Simulation summary

| Compound | Space group | System | Functional | Calculated band gap [eV] |
|---|---|---|---|---|
| HfPdCuIn | F-43m | (110) slab, film 9.1 angstroms in thickness | PBEsol | 0.0 |